Calculated properties

Calculations on hexagonal SrAlSi (P-6m2) with DFT-PBEsol yield a lattice constant a of 4.241 Å and a lattice constant c of 4.640 Å.

Calculations on a Pca2_1 Hf0.5Zr0.5O2 (100) slab in vacuum (6 cation layers) (polar axis c, Hf and Zr in alternate planes, with 2 × (O replaced by 2 F) on each face per 26 Å² cell) with r²SCAN+rVV10 (remark: not checked against measurements) yield a change from the bulk in the spacing between cation layers 1 and 2 (counted from the polarization's positive face) of 0.8 %, a change from the bulk in the spacing between cation layers 2 and 3 (counted from the polarization's positive face) of 0.0 %, a change from the bulk in the spacing between cation layers 3 and 4 (counted from the polarization's positive face) of 0.0 %, a change from the bulk in the spacing between cation layers 4 and 5 (counted from the polarization's positive face) of 0.0 % and a change from the bulk in the spacing between cation layers 5 and 6 (counted from the polarization's positive face) of 1.1 %.

Calculations on an In atom (bonded to 6 O; to 5 O without the defect; 3.66 Å from the defect) at interstitial H (charge +1; as a hydroxyl; nearest metals In at 2.6 Å, In at 2.6 Å, In at 2.7 Å, In at 3.1 Å and In at 3.3 Å) in amorphous In-Ga-Zn oxide (In:Ga:Zn = 3:1:2) with LAK on r²SCAN geometries (remark: such values missed their lab check, which had only other elements; a learned potential made the glass) yield a quadrupole coupling C_Q of ¹¹⁵In of 320 MHz.

Calculations on slip by 1/2[1-11] on (110) in cubic IrAl (Pm-3m) (under 3% tensile strain along the plane's normal, counting the work against that constant stress) with DFT-r2SCAN (remark: not checked against measurements) yield a greatest restoring stress (relaxed only along the normal) of 7.84 GPa and a fault energy after the whole slip (relaxed only along the normal) of 1014 mJ/m².

With DD-PBE0 on HSE06 geometries, we obtain for a vacancy of Si in HfSiO4 (I41/amd) (charge -2, spin 1, about C2 symmetry, nucleus: O with 1 Si at 1.62 Å and 2 Hf at 2.25 to 2.27 Å, 2.22 Å from the atom with the most spin, mean of 2 alike) (remark: this charge is never the stable one) an isotropic ¹⁷O hyperfine coupling a of -39.6 MHz, an axial ¹⁷O hyperfine coupling b (A∥ = a + 2b) of -6.69 MHz, a quadrupole coupling eQVzz/h of ¹⁷O of -3.89 MHz and a net spin on the atom (in its Voronoi cell) of 0.080 electrons.

Calculations on the reaction Si-N + NH3 → Si-NH2 + H-N of one molecule with one Si-N bond in H-containing amorphous SiBCN (8 at.% H, simulated as Si28B24N54C8H10) (at one 1.74 Å bond picked as typical, with the attacked Si bonded to 4 N, and the leaving N to 1 B and 2 Si at angles of 116° and 121° to the bond) with r²SCAN on r²SCAN+rVV10 geometries (remark: barely checked against measurements; the glass is a bond-switching model; other bonds change too; this glass's gap and easiest reactions may be those of defects; probably about 0.2 eV too low, to judge by coupled cluster on molecules; the attacked bond doesn't fully break) yield a transition-state energy (relative to the free gas and the empty glass) of 2.58 eV and an activation barrier (from the molecule's lowest state beside the bond) of 1.91 eV.

With rev-vdW-DF2, we obtain for a 4-layer WS2 vdW stack with AbA/BcB/CaC/AcA interlayer registry (sites lettered from the bottom, anions in capitals) (remark: not checked against measurements) a valence band maximum relative to the vacuum above of -5.415 eV and a conduction band minimum relative to the vacuum above of -4.302 eV.

With r²SCAN-D4/SMD//B3LYP-D4, we obtain for Ge–O scission by HF(aq) + H3O⁺(aq) in the Ge(OH)2F-OSiH3 cluster representing the oxide of SiGe (3 further explicit waters, etchant at 1 mol/L, its parts already together, associative path) (remark: this method missed its lab check) a Gibbs energy of the reactant complex relative to the separated reactants (25 °C) of 25.3 kJ/mol, a Gibbs energy of the first intermediate relative to the separated reactants (adduct, 25 °C) of 9.0 kJ/mol, a Gibbs energy of the second intermediate relative to the separated reactants (adduct, 25 °C) of -5.0 kJ/mol, a Gibbs energy of the third transition state relative to the separated reactants (Ge-O forms and H transfer, 25 °C) of 24.8 kJ/mol, a Gibbs energy of the third intermediate relative to the separated reactants (adduct, 25 °C) of -7.9 kJ/mol and a Gibbs energy of the fourth transition state relative to the separated reactants (2 H transfers, 25 °C) of 1.9 kJ/mol.

With r²SCAN with a full core hole, we obtain for an O atom (neighbours Ga at 1.85 Å (which has 4 O), Zn at 1.95 Å (5 O), Ga at 2.00 Å (5 O)) in non-crystalline InGaZnO4 (defect-free, quenched sample 6, 1 eV broadening, energy scale calibrated to ZnO's measured peak) (remark: such values missed their lab check; a learned potential made the glass) an onset of the O K-edge absorption (where the cross-section reaches 0.25 Mb) of 532.00 eV, a centroid of the O K-edge absorption (over 528 to 548 eV) of 538.81 eV, a peak energy of the O K-edge absorption (1st of 3 peaks) of 534.7 eV, a peak energy of the O K-edge absorption (2nd of 3 peaks) of 538.7 eV and a peak energy of the O K-edge absorption (3rd of 3 peaks) of 543.1 eV.

With PBEsol + Boltzmann transport with a constant mean free path, we obtain for orthorhombic LuCu2 (Imma) (r2SCAN structure, axes a < b < c) (remark: the same calculation in r2SCAN missed its lab check) an apparent carrier density from the size of the mean Hall coefficient at 295 K of 15.6 ×10²² cm⁻³ and a Hall mobility at 295 K per nm of mean free path of 0.330 cm²/(V s).

With scalar-relativistic ωB97M-V, we obtain for an isolated pair of neutral Al and Sb atoms (lowest electronic state found, head-on collision, by centre-of-mass energy) (remark: not checked against measurements; the basis may hold a barely bound electron too tightly) a distance of closest approach (at 3000 eV) of 0.3647 Å.

With r²SCAN ΔSCF on r²SCAN+rVV10 geometries, we obtain for a surface Si atom (bonded to Si and 4 Ti, and to Hf of the adsorbate; 0.2 Å below the adsorbate-free surface's top heavy atom; one of 2 alike) beside intact adsorbed HfCl4 on bare C54-phase TiSi2(001) (coverage 0.64 per nm²) (remark: its lab check passed, but had no case like this; the thin slab distorts; the surface is metastable, as it has a lower form; partly dissociated, with a bond stretched by over 18%) a core-level Si 2p3/2 binding energy (from the Fermi level, calibrated to one measured line) of 98.81 eV, a core-level Si 2p3/2 binding-energy shift (relative to the substrate's own line) of -0.17 eV, an initial-state part of the Si 2p3/2 shift (relative to the substrate's own line) of -0.14 eV and a final-state (screening) part of the Si 2p3/2 shift (relative to the substrate's own line) of -0.03 eV.

Calculations on a C_O center in α-Al2O3 (R-3c) (charge -1, spin 1/2, about C2 symmetry, nucleus: C with 4 Al at 1.88 to 1.97 Å, part of the defect and with the most spin) with DD-PBE0 on HSE06 geometries yield an isotropic ¹³C hyperfine coupling a of 29.1 MHz, an axial ¹³C hyperfine coupling b (A∥ = a + 2b) of 64.8 MHz and a net spin on the atom (in its Voronoi cell) of 0.738 electrons.

Calculations on the gas-phase dissociative ionization e⁻ + ZrCpBr3 → ZrBr3⁺ + Cp + 2 e⁻ with r²SCAN-D4//ωB97X-D3(BJ) (remark: not checked against measurements) yield a thermochemical threshold energy at 0 K of 11.64 eV.

With PBEsol on HSE06 geometries, we obtain for a Fe_Hf center in m-HfO2 (charge 0, spin 2, about C1 symmetry, nucleus: O with 1 Fe at 2.06 Å and 3 Hf at 2.17 to 2.42 Å, 2.06 Å from the atom with the most spin) (remark: the ground state is unsure) an isotropic ¹⁷O hyperfine coupling a of -4.43 MHz, an axial ¹⁷O hyperfine coupling b (A∥ = a + 2b) of 1.23 MHz, a quadrupole coupling eQVzz/h of ¹⁷O of -3.46 MHz and a net spin on the atom (in its Voronoi cell) of 0.049 electrons.

Calculations on aqueous [Hg(SO4)(H2O)5] (octahedral, singlet, ligand bound by 1 sulfuryl O; ligand, in any protonation state: sulfate) with ωB97M-V/SMD//B3LYP-D4 with 12 explicit outer waters yield a total intrinsic atomic orbital charge on the outer waters of 0.09 e.

Calculations on CH3 on F-precovered Mo(110) (10.7 F/nm²) (1.12 nm² cell) with rev-vdW-DF2 (remark: the layer has a lower arrangement that the search missed) yield a net Bader charge on the adsorbate of -0.35 e, a work function change on adsorption of -0.21 eV and a highest harmonic wavenumber of the adsorbate of 2926 cm-1.

With DFT-PBEsol, we obtain for the band of the symmetric Si-H stretch of SiH3 bonded to Si (one mode per cell) at the reacting site after the step SiH3Cl(g) → SiH3* + Cl* (at two bonded surface atoms (bare Si and bare Si)) on Si(110) with adsorbed H covering the rest of the surface (1.3 nm² cell) (remark: not checked against measurements; the product may have lower forms) an infrared intensity (per cell, field normal to the surface) of 15 km/mol.

Calculations on Al(N(CH3)2)F2 on the Al/Ni-terminated NiAl(110) surface with rev-vdW-DF2 yield a longest Al-F bond length within the adsorbate of 1.81 Å.

With HSE06 on r²SCAN geometries, we obtain for an O atom (bonded to 2 Ga and 1 Zn at 1.82 to 1.95 Å) in amorphous Ga-Zn oxide (Ga:Zn = 1:2) (defect-free, quenched sample 2) (remark: such values missed their lab check; a learned potential made the glass) a quadrupole coupling C_Q of ¹⁷O of 5.22 MHz.

Calculations on one W atom on a free-standing trigonal-prismatic (1H) NbS2 monolayer missing one S atom from its upper face with RPBE on rev-vdW-DF2 geometries (remark: the same calculation in r2SCAN+rVV10 missed its lab check; a lower state that displaces an atom of the sheet isn't counted) yield a binding energy (at its deepest site, against the free atom, positive if bound) of 5.38 eV and an energy relative to an adatom on the pristine sheet (at its deepest site) of 0.89 eV.

Calculations on Ti3AlN (Pm-3m) (r2SCAN structure) with DFT-HSE06 (remark: the lattice has imaginary phonons at 295 K in one or more functionals) yield a product ρλ of resistivity and mean free path (constant mean free path) of 21.3 ×10⁻¹⁶ Ω m².

Calculations on WAs2 (C2/m) (r2SCAN structure, axes b < c < a) with LAK yield a product ρλ of resistivity and mean free path (constant mean free path, from the conductivity's mean over directions) of 25.2 ×10⁻¹⁶ Ω m².

With ωB97X-D3(BJ), we obtain for gaseous B(OEt)3 (name: triethoxyborane (TEB)) a Hirshfeld charge on the B atom of 0.29 e and a Hirshfeld charge on each ethoxo ligand of -0.10 e.

With r²SCAN+rVV10, we obtain for BCl3/Co(0001), clean surface (coverage 1.19 per nm², reacted: split into BCl (on Co) and 2 × Cl (on Co), 2 B-Cl bonds opened) (remark: this method missed its lab check; other products may be lower) a reactive adsorption energy from the gas (negative if exothermic) of -3.14 eV.

With PBEsol + Boltzmann transport, we obtain for hexagonal MgAu2Ga (P6_3/mmc) (remark: the same calculation in r2SCAN missed its lab check) an electron mean free path at 295 K, as ρλ over the phonon-limited resistivity (along a) of 17.5 nm, an electron mean free path at 295 K, as ρλ over the phonon-limited resistivity (along c) of 13.7 nm, a current-weighted electron mean free path at 295 K (along a) of 18.3 nm and a current-weighted electron mean free path at 295 K (along c) of 14.6 nm.

With LAK on r²SCAN geometries, we obtain for an O atom (bonded to 1 In and 2 Ga; 2.58 Å from the defect) at an O vacancy (charge 0; the missing O was bonded to 2 In and 1 Ga; nearest metals In at 2.2 Å, In at 2.3 Å, Ga at 2.9 Å, In at 3.0 Å and Zn at 3.4 Å) in amorphous In-Ga-Zn-O (In:Ga:Zn = 2:3:1) (remark: such values missed their lab check; a learned potential made the glass; it may ionize in a larger cell) a quadrupole coupling C_Q of ¹⁷O of 5.23 MHz.

With rev-vdW-DF2, we obtain for the reaction HCl* → Cl* + H* on Mo/Si-terminated tetragonal MoSi2(110) (remark: not checked against measurements) a reaction energy (each species adsorbed separately) of -1.17 eV.

With PBEsol ΔSCF on r²SCAN+rVV10 geometries, we obtain for a surface Ti atom (bonded to 5 N, and to O of the adsorbate; 0.1 Å below the adsorbate-free surface's top heavy atom) beside intact adsorbed H2O2 on TiN(100) (clean surface) (coverage 0.86 per nm²) (remark: its lab check passed, but had no case like this; at best metastable, as a reacted form is lower) a core-level Ti 2p3/2 binding-energy shift (relative to the substrate's own line) of 0.08 eV.

With DFT-r2SCAN, we obtain for a Fe_Si center in α-quartz SiO2 (in its lowest form at each charge) (remark: not checked against measurements) a relaxation volume (charge 0) of 7.5 Å³.

With dielectric-dependent range-separated hybrid r²SCAN, we obtain for an adatom of Au on free-standing pentagonal monolayer PdSe2 (remark: such values missed their lab check) a transition level above valence band (+1/0) of 0.58 eV, a transition level below conduction band (+1/0) of 2.22 eV, a transition level relative to the vacuum level (+1/0) of -5.72 eV, a transition level above valence band (0/-1) of 1.62 eV, a transition level below conduction band (0/-1) of 1.19 eV and a transition level relative to the vacuum level (0/-1) of -4.68 eV.

With scalar-relativistic CCSD(T), we obtain for an isolated pair of neutral Mo and Ag atoms (lowest electronic state found, relative to the separate atoms) (remark: not checked against measurements; less sure, as one determinant describes the pair poorly) an interaction energy (0.45 Å apart) of 3882.8 eV and an interaction energy (1.8 Å apart) of 6.209 eV.